Simulation summary

According to r²SCAN, an O atom (bonded to 3 Ga at 1.85 to 1.88 Å) in amorphous Ga-Zn oxide (Ga:Zn = 5:1) (defect-free, quenched sample 6) (remark: such values missed their lab check; a learned potential made the glass) has a NQCC C_Q for ¹⁷O of 5.84 MHz and an electric field gradient asymmetry parameter of 0.49.